- baddeleyite (ZrO2), Pd substituting for Zr, charge -3, spin 1/2, about C1 symmetry, nucleus: Zr with 7 O at 1.96 to 2.31 Å, 3.69 Å from the atom with the most spin: HSE06 (remark: not checked against measurements) quadrupole coupling eQVzz/h of ⁹¹Zr 25.0 MHz, field-gradient asymmetry η 0.87
- ordered Hf0.5Zr0.5O2 (Pc, no. 7), complex formed by W substituting for Hf and a Hf monovacancy, polar orthorhombic phase, Hf and Zr in alternate (001) planes, charge -3, spin 1/2, about C1 symmetry, nucleus: Zr with 7 O at 2.03 to 2.26 Å, 3.42 Å from the atom with the most spin: DD-PBE0 on HSE06 geometries (remark: not checked against measurements; the sign means little, as η is near 1) quadrupole coupling eQVzz/h of ⁹¹Zr -22.6 MHz